With PBE+D3(BJ), we obtain for ReMoS2Se2 in P3m1 a formation enthalpy of -0.55 eV/atom.
With PW91, we obtain for vanadium digermanide (VGe2) in Pnma (remark: doubtful: it includes the strain energy of another functional's geometry) a formation enthalpy of -0.10 eV/atom.
Calculations on Mg2ZrSnO6 in I4/m with MACE-MPA-0+D3(BJ) (machine-learned potential) yield a formation enthalpy of -2.45 eV/atom.
With DFT-PBE, we obtain for Sc4InN5 in Immm a formation enthalpy of -1.44 eV/atom.
Calculations on Cs2PtI3F3 in Fmm2 with r2SCAN+D3(BJ)+SOC (remark: doubtful: it includes the strain energy of another functional's geometry) yield a formation enthalpy of -1.70 eV/atom.
Calculations on Zr4AlC3 in P63/mmc with MACE-MPA-0 (machine-learned potential) yield a formation enthalpy of -0.80 eV/atom.
With PET-MAD-S 1.6 (machine-learned potential), we obtain for Ag2InSn in Cmmm a formation enthalpy of 0.07 eV/atom.
Calculations on Cd3SSe2 in P3m1 with SevenNet-0 (machine-learned potential) yield a formation enthalpy of -0.63 eV/atom.
With WC, we obtain for TiWRu2N2 in P4mm (remark: doubtful: it includes the strain energy of another functional's geometry) a formation enthalpy of -0.06 eV/atom.
Calculations on ZrTa2N3 in I4/mmm with SevenNet-0 (machine-learned potential) yield a formation enthalpy of -1.20 eV/atom.
Calculations on Sb2I2F11 in C2 with rev-vdW-DF2 yield a formation enthalpy of -1.96 eV/atom.
Calculations on NaTi2CAs in P4mm with DFT-PBEsol yield a formation enthalpy of -0.34 eV/atom.